## amorphous In-Zn oxide (In:Zn = 2:1), In atom (bonded to 5 O; 3.14 Å from the defect) at interstitial H (charge -1; as a hydroxyl; nearest metals Zn at 2.4 Å, In at 2.8 Å, In at 2.9 Å, In at 3.0 Å and In at 3.1 Å)
r²SCAN results
remark: such values missed their lab check, which had only other elements; a learned potential made the glass; metals trap two of the electrons, and in HSE06 such forms are almost never as stable as charge +1
¹¹⁵In quadrupolar coupling constant C_Q: -255 MHz
electric field gradient asymmetry parameter: 0.80

## amorphous In-Ga-O with In:Ga = 2:1, In atom (bonded to 6 O at 2.05 to 2.56 Å), no defects, quench #5
HSE06 on r2SCAN geometries results
remark: such values missed their lab check, which had only other elements; a learned potential made the glass
¹¹⁵In quadrupolar coupling constant C_Q: 261 MHz

## amorphous 5:1:3 indium-gallium-zinc oxide, In atom (bonded to 5 O; 3.19 Å from the defect) at an O vacancy holding one H (charge -1; as H on metal; the missing O was bonded to 3 In and 1 Zn; nearest metals In at 2.0 Å, In at 2.0 Å, Zn at 2.3 Å, In at 2.5 Å and In at 3.7 Å)
r²SCAN results
remark: such values missed their lab check, which had only other elements; a learned potential made the glass; it may ionize in a larger cell; metals trap two of the electrons, and in HSE06 such forms are almost never as stable as charge +1
¹¹⁵In quadrupolar coupling constant C_Q: 246 MHz
electric field gradient asymmetry parameter: 0.68

## amorphous In-Zn oxide (In:Zn = 1:1), In atom (bonded to 6 O; 3.49 Å from the defect) at an O vacancy holding one H (charge +1; as H on metal; the missing O was bonded to 1 In and 3 Zn; nearest metals In at 1.8 Å, Zn at 2.1 Å, Zn at 2.3 Å, Zn at 3.1 Å and Zn at 3.3 Å)
HSE06 on r2SCAN geometries results
remark: such values missed their lab check, which had only other elements; a learned potential made the glass; includes a lasting rearrangement of the glass
¹¹⁵In quadrupolar coupling constant C_Q: 172 MHz